With rVV10, we obtain for baddeleyite (ZrO2) (+1.5% biaxial strain in the (001) plane) a calculated Eg of 3.52 eV. Experimentally, unstrained ZrO2 (monoclinic, P21/c) has a band gap of 5.83 eV (direct).

With r²SCAN, we obtain for Ba2TiSnO6 (space group Amm2, No. 38) (remark: doubtful: it includes the strain energy of another functional's geometry) a ΔEf of -2.95 eV/atom.